First-principles data

the aqueous cleavage of the Si-Si bond of SiH(OSiH3)2-SiH3 (a cluster model of silicon's native oxide) by OH⁻ (3 further explicit waters, etchant at 1 mol/L, associative path) was studied in PBE0-D3(BJ)/SMD//B3LYP-D4 (remark: this method missed its lab check; rough, as its top isn't a saddle), where its overall free-energy barrier ΔG‡ (25 °C, largest climb from the reactants or any earlier minimum) equals 42.2 kJ mol⁻¹ and its common logarithm of the transition-state theory (TST) rate per bond per second in 1 molar etchant at 25 °C equals 5.4.
the aqueous cleavage of the B-N bond of B(OH)2-NHB(NH2)2 (a cluster model of boron nitride) by OH⁻ (3 further explicit waters, etchant at 1 mol/L, associative path) was studied in PBE0-D3(BJ)/SMD//B3LYP-D4 (remark: this method missed its lab check), where its overall free-energy barrier ΔG‡ (25 °C, largest climb from the reactants or any earlier minimum) equals 63.0 kJ mol⁻¹ and its common logarithm of the transition-state theory (TST) rate per bond per second in 1 molar etchant at 25 °C equals 1.8.
Within LC-ωPBE-D3(BJ)/SMD//B3LYP-D4, the rupture of the Ge–N linkage of Ge(OH)3-NHGe(OH)3, a molecular model of the oxidised germanium nitride surface, by the F⁻ anion in aqueous medium (3 further explicit waters, etchant at 1 mol/L, associative path) (remark: this method missed its lab check) is found to have an overall free-energy barrier ΔG‡ (25 °C, largest climb from the reactants or any earlier minimum) of 57.7 kJ mol⁻¹ and a common logarithm of the transition-state theory (TST) rate per bond per second in 1 molar etchant at 25 °C of 2.7.
H3PO4 attack on a Si(OH)3-OSi(OH)3 cluster representing SiO2 with Si–O bond rupture in aqueous medium (3 further explicit waters, etchant at 1 mol/L, a second alternative to the lowest path found, associative path) was studied in PBE0-D3(BJ)/SMD//B3LYP-D4 (remark: this method missed its lab check), where its overall free-energy barrier ΔG‡ (25 °C, largest climb from the reactants or any earlier minimum) equals 69.3 kJ mol⁻¹.